Compound, System, Functional, Remark, "W 4f7/2 binding energy (referenced to the Fermi level, calibrated to one measured line) [eV]", W 4f7/2 chemical shift referenced to the substrate's own W 4f7/2 line [eV]
pristine tungsten (110) substrate, "surface W atom (bonded to H and 10 W; level with the adsorbate-free surface's top heavy atom; one of 2 alike) beside reacted HexSH (split into C6H13S (on W) and H (on W)), coverage 0.88 per nm²", RPBE ΔSCF on r2SCAN+rVV10 geometries, "its lab check passed, but had no case like this; other products may be lower", 31.20, -0.19